{"formula": "Y2BeO4", "sg": "Pnma, No. 62", "xc": "HSE06 hybrid DFT", "calculated E_g [eV]": 5.8}
{"formula": "PtAu2Br6", "sg": "C2/m, No. 12", "xc": "HSE06 hybrid DFT", "calculated E_g [eV]": 1.4}
{"formula": "Ca3FeRhO6", "sg": "R-3c, No. 167", "xc": "r2SCAN meta-GGA", "calculated E_g [eV]": 1.3}
{"formula": "LiMn5O6", "sg": "P31m", "xc": "r2SCAN+U", "calculated E_g [eV]": 0.0}
{"formula": "Ba6V2O11", "sg": "Pm, No. 6", "xc": "HSE06 hybrid DFT", "calculated E_g [eV]": 3.2}
{"formula": "KLaGeSe4", "sg": "P2_1, No. 4", "xc": "HSE06 hybrid DFT", "calculated E_g [eV]": 2.5}
{"formula": "Ra2BiTaO6", "sg": "R-3, No. 148", "xc": "HSE06 hybrid DFT", "calculated E_g [eV]": 3.8}
{"formula": "Eu2PO3N", "sg": "C2/m, No. 12", "xc": "r2SCAN+rVV10", "calculated E_g [eV]": 0.6}
{"formula": "anti-PbCl2-type rubidium telluride", "xc": "HSE06 hybrid DFT", "calculated E_g [eV]": 2.6, "measured": "Rb2Te (phase not stated): band gap 3.3 eV"}
{"formula": "Tl2Ag2ZrS4", "sg": "C222, No. 21", "xc": "HSE06 hybrid DFT", "calculated E_g [eV]": 2.2}
{"formula": "Si5As3H", "sg": "P2_1/m, No. 11", "xc": "r2SCAN+rVV10", "calculated E_g [eV]": 1.3}
{"formula": "TlCaI3", "sg": "Cmcm, No. 63", "case": "start: r²SCAN", "xc": "GW (G0W0@r2SCAN)", "calculated E_g [eV]": 5.1}